DFT results

monoclinic CrP3O9 (space group Cc) by r²SCAN+U → mean combined spin moment of each Cr atom and the polarization it induces 3 Bohr magnetons